Q: What does HSE06 give for MgAl intermetallic (space group No. 47)?
A: The density of states within about 0.4 eV of the Fermi level is 0.336 states/eV per atom.

Q: What does PBEsol give for VLiNaKS4 (space group No. 82)?
A: The energy of formation is -1.09 eV per atom.

Q: What does PBEsol give for ScZrBi intermetallic (space group No. 139)?
A: The theoretical band gap is 0.00 eV.

Task: estimate the SevenNet-l3i5 (machine-learned potential) result for AgScSnO4 (silver scandium tin oxide) (space group No. 82).
Answer: shear modulus (Hill average) 10.95 GPa, Young's modulus (Hill average) 30.37 GPa, elastic constant C11 50.09 GPa, elastic constant C12 36.53 GPa, elastic constant C13 45.09 GPa and elastic constant C33 66.03 GPa

Task: estimate the PET-MAD-S 1.6 (machine-learned potential) result for Ag5Sn (space group C2).
Answer: energy of formation 0.01 eV per atom

Q: What does r2SCAN give for tricalcium dinitride (Ca3N2) (space group No. 167)?
A: The mean electronic relative permittivity is 6.006 and the long-wavelength refractive index (mean over directions) is 2.451.

Q: What does MACE-MPA-0 (machine-learned potential) give for Ga3BNP3 (space group No. 8) (lattice parameters set to Ga3BNAs3 values)?
A: The lowest optical phonon at the zone centre (negative if imaginary) is 54.97 cm⁻¹.

Q: What does r2SCAN give for rock-salt indium monophosphide (space group No. 225)?
A: The bulk modulus is 84 GPa.
As measured, it has a bulk modulus of 130 GPa (6-coordinate, high-pressure phase).

Task: estimate the WC result for ordered In0.75Ga0.25P (space group No. 6) (remark: doubtful: it includes the strain energy of another functional's geometry).
Answer: energy of formation -0.24 eV per atom

Q: What does HISS give for Rb2K2BeAs2 (rubidium potassium beryllium arsenide) (space group No. 166)?
A: The mean electron mass is 0.29 electron masses.

Q: What does HSE06 give for BaNiSn3 (space group I4mm) (on the lattice of SrNiSn3)?
A: The density of states within about 0.2 eV of the Fermi level is 0.297 states/eV per atom.

Task: estimate the PET-OMat-S (machine-learned potential) result for Cd3HgZn2Se6 (cadmium mercury zinc selenide) (space group No. 8).
Answer: volume 27.8 Å³ per atom

Task: estimate the HSE06 result for ordered In0.5Al0.5MoO4 (space group No. 164) ((0001) plane strained biaxially by -0.5%).
Answer: theoretical smallest direct gap 4.219 eV

Task: estimate the LAK result for La3Ca3As2PS3 (space group No. 8).
Answer: hole mass (harmonic mean over directions) 0.735 m_e

Q: What does HSE06 give for lithium strontium orthosilicate (Li2SrSiO4) (space group No. 121)?
A: The energy of formation is -2.79 eV per atom.

Q: What does r2SCAN give for GaSbNP (space group P3m1)?
A: The energy of formation is 0.11 eV per atom.

Task: estimate the HSE03 result for InAlN2 (space group Pmc21) (-0.8% biaxial strain in the (010) plane).
Answer: theoretical smallest direct gap 2.329 eV
Experimentally, Al0.5In0.5N (alloy, wurtzite, P63mc) has an optical gap of 2.56 eV (film, sputtered on sapphire, degenerate n-type 10^20-10^21 cm-3, Burstein-Moss shifted).

Q: What does r2SCAN give for RuRhPtAl3 intermetallic (space group No. 38) (+3% biaxial strain parallel to (001), zero out-of-plane strain) (remark: without LO-TO splitting)?
A: The top optical phonon is 327 cm⁻¹.

Q: What does PBEsol give for HfTi2InC (space group P4/mmm)?
A: The bulk modulus is 157 GPa.

Task: estimate the HSE06 result for HfTaIn4 (space group P4/mmm) (-2% biaxial strain in the (001) plane).
Answer: density of states within about 0.2 eV of the Fermi level 0.319 states/eV per atom, energy relative to the unstrained cell 11.71 meV/atom and mean in-plane stress, positive in tension -4.321 GPa

Q: What does r2SCAN give for hafnium(IV) silicate (HfSiO4) (space group No. 141) ((001) plane strained biaxially by +3%)?
A: The lowest optical phonon at the zone centre (negative if imaginary) is 154.2 cm⁻¹, the mean electronic relative permittivity is 3.679, the long-wavelength refractive index (mean over directions) is 1.918 and the birefringence (extraordinary less ordinary index) is 0.073.
Experiment gives unstrained HfSiO4 (phase not stated) an electronic permittivity of 3.8.

Task: estimate the PBEsol result for CoNi3 (space group R-3m) (+2.4% biaxial strain in the (0001) plane).
Answer: volume 10.8 Å³ per atom

Q: What does PET-MAD-S 1.6 (machine-learned potential) give for Ir3In intermetallic (space group No. 221)?
A: The bulk modulus is 231 GPa.

Task: estimate the HSE06 result for hexagonal Al4SiC4 (ε_[1-100] = +3%, uniaxial) (remark: without LO-TO splitting).
Answer: top optical phonon 932 cm⁻¹